DFT results

At the transition-state theory on optB88-vdW//r2SCAN+rVV10 level, the reaction F* + SiMe3(NMe2) → NMe2* + SiMe3F (SiMe3(NMe2) = (dimethylamino)trimethylsilane) on amorphous SiO2 bearing 4.1 fluorine atoms per square nanometer (lateral cell area 1.45 nm², under 10 Pa of gas) (remark: r2SCAN+rVV10 missed its lab check on sticking probabilities; one patch of a glass that a learned potential made; the slab has a lower form; with estimated vibrations) shows a decadic logarithm of the rate coefficient in s⁻¹ for reaction out of the adsorbed state at 250 °C of -1.3.
According to transition-state theory on rev-vdW-DF2//r2SCAN+rVV10, the reaction F* + Hf(NMe2)4 → NMe2* + HfF(NMe2)3 (Hf(NMe2)4 = tetrakis(dimethylamido)hafnium) on a-Si3N4 with 4.3 F/nm² and 4.3 NH/nm² (lateral cell area 1.16 nm², under 10 Pa of gas) (remark: this method missed its lab check on sticking probabilities; its edge-sharing tetrahedra may be unusually reactive; one patch of a glass that a learned potential made; the slab has a lower form; with estimated vibrations) has a decadic logarithm of the rate coefficient in s⁻¹ for reaction out of the adsorbed state at 250 °C of 2.9.